According to r2SCAN+D3(BJ), dehydroxylated pyrophyllite (Al₂Si₄O₁₁) (space group P1̄, #2) (-0.75% [010] uniaxial strain) has an energy relative to the unstrained cell of 0.366 meV/atom and a uniaxial stress, positive in tension of -1.222 GPa.